Crystal, Case, Method, Remark, "Reaction energy to the adsorbed products, before desorption [eV]"
(2×1)-reconstructed Si0.5Ge0.5(100) surface with each dimer atom terminated by one fluorine atom, "etch step (*Si)SiF3 + *Ge-F → *Si-*Ge + SiF4(g), where the two that stay were already bonded before the step (SiF4 leaving, with a neighbour's F; once the site has reacted with 2 F2), reactant geometry at the Si center: r(Si-F) = 1.56, 1.58, 1.60 Å, r(Si-Si) = 2.33 Å, the 2.33 Å bond dissociates, in-plane cell area 1.22 nm²", r2SCAN+rVV10, not checked against measurements; may include the relief of strain in an etched pit; one random arrangement of the alloy, 0.09